DFT results

tetragonal Mg-In-Nb compound MgInNb6 (space group P-4m2), superlattice with a 2 + 2 repeat / WC / calculated band gap 0.00 eV
HfSTe, sheet / SCAN / work function φ 4.64 eV
MgCdZn2Te4 (space group P3m1), 2 + 2 superlattice / DFT (PBEsol) / calculated density 5.272 g/cc / nearest-neighbor distance averaged over all atoms 2.671 Å / a-axis length 4.403 Å / unit cell dimension c 29.19 Å / mean nearest-neighbour (NN) distance of cadmium for a coordination number of 4 2.769 Å / mean nearest-neighbour (NN) distance of magnesium for a coordination number of 4 2.757 Å
WSeTe, nanosheet, two monolayers stacked with a 180° twist, tellurium over hollow sites / HSE06 hybrid DFT / calculated band gap 1.30 eV
trigonal HgZnSeS (space group P3m1), superlattice with a 3 + 3 repeat / MACE-MPA-0 (machine-learned potential) / volume per atom 25.3 Å³/atom
tetragonal Mg4SiGe (space group P4/nmm), superlattice with a 2 + 2 repeat / r2SCAN meta-GGA / calculated density 2.578 g/cc / nearest-neighbor distance averaged over all atoms 2.744 Å / a-axis length 4.485 Å / unit cell dimension c 12.68 Å / mean nearest-neighbour (NN) distance of germanium for a coordination number of 8 2.749 Å / mean nearest-neighbour (NN) distance of silicon for a coordination number of 8 2.743 Å
orthorhombic Li-Hf-V compound Li2HfV (space group Pmmm) / PET-OMAD-S (machine-learned potential) / formation energy 0.43 eV atom⁻¹
WS2, sheet / HSE06@PBE / EA 3.34 eV